Crystal; Case; Functional; Remark; Binding energy (positive if bound) relative to interstitial H 5.8 Å into the amorphous InGaZn4O7, Fermi level at the VBM of amorphous InGaZn4O7 [eV]
N on O's site with added H near the interface of amorphous HfO2 on amorphous InGaZn4O7; 6.7 Å into the amorphous InGaZn4O7 from interface 1; r²SCAN; "one site in one model; includes a wider rearrangement of the stack; an unsure charge correction; its depth differs with its charge; the passivant doesn't stay bonded at the defect; not checked against measurements"; 0.81